{"compound": "hydroxylated monoclinic ZrO2(001), with 7.5 bridging OH per nm², after adsorbing 1.9 HCl per nm²", "system": "1.07 nm² cell", "method": "r²SCAN+rVV10", "initial-state mean Bader charge of the surface oxygen atoms that go on to bond 1 added H [e]": -1.25, "mean net atomic charge (Bader) after modification, surface O with 1 added H neighbors [e]": -1.29, "mean interatomic distance, prior to modification, along the O–Zr back bonds that stay intact, for surface O binding 1 added H [Å]": 1.991, "⟨d(O–Zr)⟩ of the intact back bonds after modification for surface O bonded to 1 of the added H atoms [Å]": 2.149}
{"compound": "initially bare rutile GeO2(110), after replacing 3.7 O per nm² by S", "system": "1.07 nm² cell", "method": "r²SCAN+rVV10", "remark": "a rebuilt layer, which a real surface needn't reach; sensitive to the slab's thickness", "mean q_Bader(Ge) before modification, lifted surface Ge bonded to 2 added S atoms [e]": 2.55, "post-modification mean Bader charge, lifted surface Ge bonded to 2 added S [e]": 1.47}
{"compound": "initially bare Ta(110), after adsorbing 26.1 O per nm²", "system": "0.92 nm² cell", "method": "r²SCAN+rVV10", "remark": "a rebuilt layer, which a real surface needn't reach", "initial-state mean Bader charge of the surface tantalum atoms that go on to bond 3 added O [e]": 0.01, "mean net atomic charge (Bader) after modification, surface Ta with 3 added O neighbors [e]": 0.94, "d_bb(Ta–Ta), mean over intact back bonds, before modification, surface Ta bonded to 3 added O [Å]": 2.841, "mean bond distance from surface Ta carrying 3 added O to its back-bonded Ta neighbors, intact bonds, after modification [Å]": 2.946}
{"compound": "4H-SiC(0001) surface with every top-layer Si capped by one H, after 1.0 H per nm² are exchanged for Cl", "system": "0.98 nm² cell", "method": "r²SCAN+rVV10", "remark": "on the hexagonally stacked one of this polytype's two terraces", "initial-state mean Bader charge of the surface silicon atoms that go on to bond 1 added Cl [e]": 2.87, "mean net atomic charge (Bader) after modification, surface Si with 1 added Cl neighbors [e]": 2.93, "mean interatomic distance, prior to modification, along the Si–C back bonds that stay intact, for surface Si binding 1 added Cl [Å]": 1.879, "⟨d(Si–C)⟩ of the intact back bonds after modification for surface Si bonded to 1 of the added Cl atoms [Å]": 1.868}
{"compound": "initially bare hexagonal La2O3(0001), after adsorbing 7.5 HBr per nm²", "system": "1.20 nm² cell", "method": "r²SCAN+rVV10", "remark": "a rebuilt layer, which a real surface needn't reach", "mean q_Bader(O) before modification, lifted surface O bonded to 1 added H atoms [e]": -1.38, "post-modification mean Bader charge, lifted surface O bonded to 1 added H [e]": -1.33, "average length of the intact O–La back bonds before surface modification (lifted surface O bonded to 1 added H) [Å]": 2.347, "mean d(O–La) of intact back bonds after modification (lifted surface O bearing 1 added H) [Å]": 2.511}
{"compound": "palladium (111) surface, bare before adsorption, with 15.3 × 10¹⁴ O atoms/cm² adsorbed", "system": "0.79 nm² cell", "method": "r²SCAN+rVV10", "remark": "a rebuilt layer, which a real surface needn't reach; its electronic state is in doubt; r2SCAN+rVV10's magnetism here may be an artefact", "initial-state mean Bader charge of the surface palladium atoms that go on to bond 1 added O [e]": 0.03, "mean net atomic charge (Bader) after modification, surface Pd with 1 added O neighbors [e]": 0.22, "d_bb(Pd–Pd), mean over intact back bonds, before modification, surface Pd bonded to 1 added O [Å]": 2.749, "mean bond distance from surface Pd carrying 1 added O to its back-bonded Pd neighbors, intact bonds, after modification [Å]": 2.739}
{"compound": "H-covered GaAs(110) at a coverage of 4.4 H atoms/nm², starting from the clean surface", "system": "1.35 nm² cell", "method": "r²SCAN+rVV10", "initial-state mean Bader charge of the surface gallium atoms that go on to bond 1 added H [e]": 0.68, "mean net atomic charge (Bader) after modification, surface Ga with 1 added H neighbors [e]": 0.89, "mean interatomic distance, prior to modification, along the Ga–As back bonds that stay intact, for surface Ga binding 1 added H [Å]": 2.416, "⟨d(Ga–As)⟩ of the intact back bonds after modification for surface Ga bonded to 1 of the added H atoms [Å]": 2.454}
{"compound": "initially bare Ag(111), after adsorbing 6.9 O per nm²", "system": "0.86 nm² cell", "method": "r²SCAN+rVV10", "remark": "a rebuilt layer, which a real surface needn't reach", "initial-state mean Bader charge of the surface silver atoms that go on to bond 2 added O [e]": -0.02, "mean net atomic charge (Bader) after modification, surface Ag with 2 added O neighbors [e]": 0.44, "d_bb(Ag–Ag), mean over intact back bonds, before modification, surface Ag bonded to 2 added O [Å]": 2.881, "mean bond distance from surface Ag carrying 2 added O to its back-bonded Ag neighbors, intact bonds, after modification [Å]": 3.048}
{"compound": "clean p(2×2)-reconstructed Si(100) surface with asymmetric (buckled) dimers after uptake of 13.5 N atoms/nm²", "system": "1.18 nm² cell", "method": "r²SCAN+rVV10", "remark": "a rebuilt layer, which a real surface needn't reach", "initial-state mean Bader charge of the surface silicon atoms that go on to bond 1 added N [e]": 0.00, "mean net atomic charge (Bader) after modification, surface Si with 1 added N neighbors [e]": 0.74, "d_bb(Si–Si), mean over intact back bonds, before modification, surface Si bonded to 1 added N [Å]": 2.363, "mean bond distance from surface Si carrying 1 added N to its back-bonded Si neighbors, intact bonds, after modification [Å]": 2.562}
{"compound": "NiSi(010) (Pnma, b < a and b < c) with 0.9 N atoms per nm² adsorbed on the clean surface", "system": "1.13 nm² cell", "method": "r²SCAN+rVV10", "remark": "a rebuilt layer, which a real surface needn't reach; the starting surface has a lower form", "initial-state mean Bader charge of the surface silicon atoms that go on to bond 1 added N [e]": 0.30, "mean net atomic charge (Bader) after modification, surface Si with 1 added N neighbors [e]": 1.16, "mean interatomic distance, prior to modification, along the Si–Ni back bonds that stay intact, for surface Si binding 1 added N [Å]": 2.386, "⟨d(Si–Ni)⟩ of the intact back bonds after modification for surface Si bonded to 1 of the added N atoms [Å]": 2.376}
{"compound": "Ge(111), with one Cl on each top Ge atom, after adsorbing 4.8 Cl per nm²", "system": "1.25 nm² cell", "method": "r²SCAN+rVV10", "remark": "a rebuilt layer, which a real surface needn't reach", "mean q_Bader(Ge) before modification, lifted surface Ge bonded to 1 added Cl atoms [e]": 0.52, "post-modification mean Bader charge, lifted surface Ge bonded to 1 added Cl [e]": 1.01}